Tl₂PbCr₂O₈ in R3̄m, free carriers (electrons) by HSE06 + spin-orbit coupling -> 900 K Seebeck coefficient when doped to 1e+18 carriers per cubic centimeter -703 uV/K, 900 K Seebeck coefficient when doped to 1e+19 carriers per cubic centimeter -505 uV/K, 900 K Seebeck coefficient when doped to 1e+20 carriers per cubic centimeter -308 uV/K, 900 K Seebeck coefficient when doped to 1e+21 carriers per cubic centimeter -128 uV/K
Ca2Bi2O5 in P21/c, holes by HSE06 + spin-orbit coupling -> 900 K Seebeck coefficient when doped to 1e+18 carriers per cubic centimeter 699 uV/K, 900 K Seebeck coefficient when doped to 1e+19 carriers per cubic centimeter 501 uV/K, 900 K Seebeck coefficient when doped to 1e+20 carriers per cubic centimeter 305 uV/K, 900 K Seebeck coefficient when doped to 1e+21 carriers per cubic centimeter 124 uV/K
K₃SbSe₄ in R3c, free carriers (electrons) by r²SCAN + spin-orbit coupling -> 900 K Seebeck coefficient when doped to 1e+18 carriers per cubic centimeter -626 uV/K, 900 K Seebeck coefficient when doped to 1e+19 carriers per cubic centimeter -428 uV/K, 900 K Seebeck coefficient when doped to 1e+20 carriers per cubic centimeter -239 uV/K, 900 K Seebeck coefficient when doped to 1e+21 carriers per cubic centimeter -84 uV/K
Ba₂PdH₄ in Pnma, free carriers (electrons) by r²SCAN + spin-orbit coupling -> 900 K Seebeck coefficient when doped to 1e+18 carriers per cubic centimeter -769 uV/K, 900 K Seebeck coefficient when doped to 1e+19 carriers per cubic centimeter -571 uV/K, 900 K Seebeck coefficient when doped to 1e+20 carriers per cubic centimeter -373 uV/K, 900 K Seebeck coefficient when doped to 1e+21 carriers per cubic centimeter -181 uV/K
CuGa₂AsS₂ in I4̄m2, free holes by r²SCAN + spin-orbit coupling (remark: The undoped crystal's own electrons and holes change the coefficient by 10 μV/K or more up to 10¹⁹ per cm³ at 600 K and up to 10¹⁹ at 900 K, and the second set's often at heavier doping and lower temperature too. Those values, of which some even have their sign reversed, hang on the gap, and on giving electrons and holes the same relaxation time. r2SCAN usually makes a gap too narrow. HSE06 gives these bands a gap of 1.14 eV) -> 900 K Seebeck coefficient when doped to 1e+18 carriers per cubic centimeter -115 uV/K, 900 K Seebeck coefficient when doped to 1e+19 carriers per cubic centimeter 166 uV/K, 900 K Seebeck coefficient when doped to 1e+20 carriers per cubic centimeter 326 uV/K, 900 K Seebeck coefficient when doped to 1e+21 carriers per cubic centimeter 158 uV/K
CuH in P6₃mc, free holes by HSE06 + spin-orbit coupling -> 900 K Seebeck coefficient when doped to 1e+18 carriers per cubic centimeter 706 uV/K, 900 K Seebeck coefficient when doped to 1e+19 carriers per cubic centimeter 508 uV/K, 900 K Seebeck coefficient when doped to 1e+20 carriers per cubic centimeter 314 uV/K, 900 K Seebeck coefficient when doped to 1e+21 carriers per cubic centimeter 146 uV/K
NH₄NaPO₃F·H₂O in Pc, free holes by r²SCAN + spin-orbit coupling (remark: The holes are so heavy that they may hop rather than move in bands, which the calculation assumes) -> 900 K Seebeck coefficient when doped to 1e+18 carriers per cubic centimeter 823 uV/K, 900 K Seebeck coefficient when doped to 1e+19 carriers per cubic centimeter 625 uV/K, 900 K Seebeck coefficient when doped to 1e+20 carriers per cubic centimeter 426 uV/K, 900 K Seebeck coefficient when doped to 1e+21 carriers per cubic centimeter 223 uV/K
alpha-YSF in P4/nmm, free carriers (electrons) by r²SCAN + spin-orbit coupling -> 900 K Seebeck coefficient when doped to 1e+18 carriers per cubic centimeter -536 uV/K, 900 K Seebeck coefficient when doped to 1e+19 carriers per cubic centimeter -339 uV/K, 900 K Seebeck coefficient when doped to 1e+20 carriers per cubic centimeter -156 uV/K
HgSnS in P2₁/m, free holes by HSE06 + spin-orbit coupling -> 900 K Seebeck coefficient when doped to 1e+18 carriers per cubic centimeter 33 uV/K, 900 K Seebeck coefficient when doped to 1e+19 carriers per cubic centimeter 36 uV/K, 900 K Seebeck coefficient when doped to 1e+20 carriers per cubic centimeter 63 uV/K, 900 K Seebeck coefficient when doped to 1e+21 carriers per cubic centimeter 41 uV/K
K₂PdP₂ in Cmcm, free holes by r²SCAN + spin-orbit coupling (remark: The undoped crystal's own electrons and holes change the coefficient by 10 μV/K or more up to 10¹⁸ per cm³ at 900 K, and the second set's often at heavier doping and lower temperature too. Those values hang on the gap, and on giving electrons and holes the same relaxation time. r2SCAN usually makes a gap too narrow. HSE06 gives these bands a gap of 1.77 eV) -> 900 K Seebeck coefficient when doped to 1e+18 carriers per cubic centimeter 496 uV/K, 900 K Seebeck coefficient when doped to 1e+19 carriers per cubic centimeter 512 uV/K, 900 K Seebeck coefficient when doped to 1e+20 carriers per cubic centimeter 317 uV/K, 900 K Seebeck coefficient when doped to 1e+21 carriers per cubic centimeter 113 uV/K
Ti(CO₃)₂ in P2₁/c, free carriers (electrons) by r²SCAN + spin-orbit coupling -> 900 K Seebeck coefficient when doped to 1e+18 carriers per cubic centimeter -652 uV/K, 900 K Seebeck coefficient when doped to 1e+19 carriers per cubic centimeter -455 uV/K, 900 K Seebeck coefficient when doped to 1e+20 carriers per cubic centimeter -262 uV/K, 900 K Seebeck coefficient when doped to 1e+21 carriers per cubic centimeter -107 uV/K
MgBeS₂ in Cm, free carriers (electrons) by r²SCAN + spin-orbit coupling -> 900 K Seebeck coefficient when doped to 1e+18 carriers per cubic centimeter -640 uV/K, 900 K Seebeck coefficient when doped to 1e+19 carriers per cubic centimeter -442 uV/K, 900 K Seebeck coefficient when doped to 1e+20 carriers per cubic centimeter -249 uV/K, 900 K Seebeck coefficient when doped to 1e+21 carriers per cubic centimeter -86 uV/K
As₂SeS₂ in R3̄m, free holes by HSE06 + spin-orbit coupling -> 900 K Seebeck coefficient when doped to 1e+18 carriers per cubic centimeter 694 uV/K, 900 K Seebeck coefficient when doped to 1e+19 carriers per cubic centimeter 556 uV/K, 900 K Seebeck coefficient when doped to 1e+20 carriers per cubic centimeter 359 uV/K, 900 K Seebeck coefficient when doped to 1e+21 carriers per cubic centimeter 171 uV/K
anticotunnite Na₂S, free carriers (electrons) by r²SCAN + spin-orbit coupling -> 900 K Seebeck coefficient when doped to 1e+18 carriers per cubic centimeter -477 uV/K, 900 K Seebeck coefficient when doped to 1e+19 carriers per cubic centimeter -283 uV/K, 900 K Seebeck coefficient when doped to 1e+20 carriers per cubic centimeter -114 uV/K
Ag₂TeF₆ in P4₂/mnm, free carriers (electrons) by r²SCAN + spin-orbit coupling -> 900 K Seebeck coefficient when doped to 1e+18 carriers per cubic centimeter -784 uV/K, 900 K Seebeck coefficient when doped to 1e+19 carriers per cubic centimeter -585 uV/K, 900 K Seebeck coefficient when doped to 1e+20 carriers per cubic centimeter -387 uV/K, 900 K Seebeck coefficient when doped to 1e+21 carriers per cubic centimeter -188 uV/K
beta-GaS in P6₃/mmc, free carriers (electrons) by HSE06 + spin-orbit coupling -> 900 K Seebeck coefficient when doped to 1e+18 carriers per cubic centimeter -725 uV/K, 900 K Seebeck coefficient when doped to 1e+19 carriers per cubic centimeter -527 uV/K, 900 K Seebeck coefficient when doped to 1e+20 carriers per cubic centimeter -329 uV/K, 900 K Seebeck coefficient when doped to 1e+21 carriers per cubic centimeter -138 uV/K